DFT results

ZrTiBr3Cl3 [P31m], -0.5% biaxial strain in the (0001) plane
functional: PBE+D3(BJ)
net magnetic moment μ: 0.04 μB/atom

CoBr2, 2D sheet, uniaxial ε = +2.4% along the shortest lattice translation
functional: WC
net magnetic moment μ: 0.98 μB/atom

Pb2SbVO6 [Amm2]
functional: LDA
net magnetic moment μ: 0.14 μB/atom

Mn2SrBaO6 [P-6m2, No. 187], +2.4% [1-100] uniaxial strain
functional: LDA
remark: not the ground state
net magnetic moment μ: 0.59 μB/atom